Simulation summary

* LaAu6(001) slab [C2/c], 8.9 Å thick layer: r²SCAN+SOC electronic density of states near the Fermi level (within about 0.2 eV) 0.282 states/eV per atom
* Sr2AuSb [P4/mmm], neutral strontium vacancy (V_Sr), 32 atoms per supercell: DFT-r2SCAN mean radial displacement of the defect's first coordination shell (positive outward) 0.152 Å, maximum host-atom displacement 0.289 Å
* CrSCl [Pmmn]: DFT-HSE06 (remark: doubtful: the step to a band edge, which was taken from another method's bands, may not hold here) calculated band gap 1.73 eV
* V4SiSb2 [C2/c]: DFT-r2SCAN electronic density of states near the Fermi level (within about 0.4 eV) 0.780 states/eV per atom
* SnTeS4, neutral tellurium-on-sulfur antisite (Te_S) (next to 1 Sn and 2 Te) in a sheet, 36 atoms per supercell: DFT-HSE06 calculated width of the largest electronic gap close to E_F 1.403 eV, calculated electronic gap between occupied and empty levels 1.403 eV
* TlFeBr4(001) slab [Pnna], 15.2 Å thick layer: HISS (remark: not the ground state) net magnetization 0.83 μ_B/atom
* GaAl7N7As [Pm], neutral aluminum vacancy (V_Al) (site 1 of 7), 32-atom cell, μ_i = μ_i(pure element): PET-OMat-S (machine-learned potential) defect formation enthalpy ΔH_f 6.57 eV
* CrMn2Si [Fm-3m], Ti substituting for Mn, 1 in 16: HSE12s electronic density of states near the Fermi level (within about 0.4 eV) 0.276 states/eV per atom
* Ta3Mo4(0001) slab [R-3m], 13.0 Å thick layer: N12 (remark: doubtful: it includes the strain energy of another functional's geometry) E_surf 3.73 J/m^2
* Fr2TeCl6 [Fm-3m]: DFT-PBEsol heat of formation -1.35 eV/atom
* MgTaRh2 [P4/mmm], (110) surface, 4.3 Å film: HSEsol+SOC work function 4.31 eV
* TlSbSe2 [P1], selenium-site phosphorus (P_Se) (site 1 of 8), 1/16 substitution: DFT-PBEsol calculated width of the largest electronic gap close to E_F 0.320 eV, calculated electronic gap between occupied and empty levels 0.000 eV [measured: undoped TlSbSe2 (monoclinic, P21): band gap 0.82 eV (single crystal)]